Computed values

r2SCAN gives MgPbC4N4S4 (I-4) a theoretical energy gap of 2.51 eV.

HSE12s predicts that TiSnO4 (I41md) has a theoretical energy gap of 3.91 eV.